Simulation summary

Calculations on bismuthinite (bismuth sulfide) (+3.6% shear strain between [010] and [100]) with HSE06+D3 (remark: without LO-TO splitting) yield a top zone-centre optical mode of 315 cm^-1.